Task: estimate the DFT (r2SCAN) result for LaSi2 (Cmmm).
Answer: mass density 4.98 g/cm^3, energy above the convex hull of competing phases 21 meV per atom and total density of states (TDOS) at E$_F$ 0.56 per eV per atom
As measured, LaSi2 (tetragonal, ThSi2 type, I41/amd) has a density of 5 g/cm³.

Q: What does r2SCAN+rVV10 give for YBi$_2$O$_4$I (P4/mmm)?
A: The mass density is 7.97 g/cm^3, the energy above the convex hull of competing phases is -68 meV per atom and the cohesive energy is 4.94 eV/atom.

Task: estimate the r2SCAN+rVV10 result for Ni$_5$Zr$_3$Te$_6$ (P31m).
Answer: mass density 7.39 g/cm^3, energy above the convex hull of competing phases 12 meV per atom, cohesive energy 4.78 eV/atom and total density of states (TDOS) at E$_F$ 0.06 per eV per atom

Task: estimate the DFT (r2SCAN) result for CrB3Se6 (P63/m).
Answer: mass density 3.95 g/cm^3, energy above the convex hull of competing phases 29 meV per atom and cohesive energy 4.03 eV/atom